Computed values

Calculations on Al4 Ir1 Pt3 Sr2 (space group P-4m2, No. 115) with r²SCAN+SOC yield a density of states within about 0.2 eV of the Fermi energy of 0.390 states/eV per atom.

With r²SCAN-L, we obtain for Pt1 Rh5 (space group P-62m, No. 189) a cell volume per atom of 14 Å3/atom.

Calculations on Rh1 Ta1 W2 (space group Fm-3m, No. 225) with PBEsol yield a density ρ of 17.26 g/cm3, a ⟨dNN⟩ of 2.730 Å, a unit-cell edge length a of 6.305 Å and a mean bond length between the Rh site and its 8 nearest neighbours of 2.730 Å.

With PET-OMat-S (machine-learned potential), we obtain for Au6 Sn5 (space group C2/c, No. 15) (+1.5% biaxial (001) strain at constant perpendicular cell length) an E_strained − E_unstrained of 4.801 meV per atom and an average in-plane stress (tensile positive) of 2.109 GPa.

With r²SCAN+D3(BJ), we obtain for C₂H₆N₄Se₂ (space group P2₁/c, No. 14) (under 1.5 GPa) a lowest Γ-point phonon frequency excluding acoustic modes (imaginary reported as negative) of 58.05 cm^-1.

With PET-OMat-S (machine-learned potential), we obtain for Co3 Ir1 N1 (space group Pm-3m, No. 221) a cell volume per atom of 11 Å3/atom.

Calculations on antimony selenoiodide (space group Pnma, No. 62) (+2.25% biaxial (001) strain at constant perpendicular cell length) with HSE06@PBE yield a calculated VBM–CBM gap of 2.0 eV. In experiments on unstrained SbSeI (Pnma), the band gap is 1.66 eV (indirect).

With r2SCAN, we obtain for Zr2Ta2NbCo (space group C2/m) (-1% uniaxial strain along [001]) a unit-cell edge length a of 8.918 Å, a b lattice parameter of 5.594 Å, a lattice constant c of 5.220 Å, a density ρ of 10.38 g/cm3, a ⟨dNN⟩ of 2.764 Å and a shortest Zr–neighbor distance in the first coordination shell of 3.050 Å.

Calculations on Al1 Co5 Mo1 Pt1 (space group Amm2, No. 38) with MACE-MPA-0 (machine-learned potential) (remark: without LO-TO splitting) yield an ω_max(Γ) of 314 cm^-1.

With rev-vdW-DF2, we obtain for hafnium disulfide (space group P-3m1, No. 164) (with the lattice vectors of PtS₂) a density of states within about 0.2 eV of the Fermi energy of 0.082 states/eV per atom, a Hill shear modulus of 58.55 GPa, an isotropic Young's modulus in the Voigt–Reuss–Hill (VRH) scheme of 151.7 GPa, an elastic modulus C11 of 192.1 GPa, an elastic modulus C12 of 59.75 GPa and an elastic modulus C13 of 102.7 GPa.

With GLLB-SC, we obtain for YScSe2O6F2 (space group Pm) (+1.6% biaxial strain in the (010) plane, other dimensions held) a calculated VBM–CBM gap of 6.4 eV.

Calculations on Mg3 S3 Sn2 Te2 (space group R3m, No. 160) with PBEsol yield a CBM effective mass of 0.27 m₀.